Formula & Symmetry & Case & Functional & Mean frequency-normalised phonon linewidth at 50 K from HSE06 Boltzmann transport [%] & Relative coherence contribution to the lattice thermal conductivity at 50 K (BTE, HSE06) [%] \\
\hline
SnV3O9 & Cc & temperature: 50 & Boltzmann equation in the hybrid HSE06 & 0.65 & 0.86 \\